First-principles data

At the r2SCAN level, Mo substituting for Ru in Lu2Ru2O7 (Fd-3m) (1 in 8) shows a ΔE_sub of -2.74 eV.
According to LDA, a (110)-oriented surface of BC8 silicon (7.0 Å film, hydrogen-capped) has a computed E_g of 1.01 eV. Experiment gives bulk Si (BC8, Ia-3) a band gap of 0.03 eV (direct).
According to r2SCAN, the (110) surface of Ta3Mo2Fe (P4/mmm) (8.9 Å film) (remark: doubtful) has a work function Φ of 4.68 eV.
According to r2SCAN+D3(BJ)+SOC, a (11-20)-oriented surface of trigonal TiHf2SiC4 (P3m1, No. 156) (6.8 Å film) has an electron affinity (EA) of 2.70 eV.